{"formula": "Zn₂OSe", "sg": "I4̄2d", "xc": "r2SCAN", "highest polar longitudinal optical phonon frequency [1/cm]": 497}